With DFT (r2SCAN), we obtain for PtMn3 (space group Pm-3m, no. 221) a magnetic moment of 3.06 μB per atom.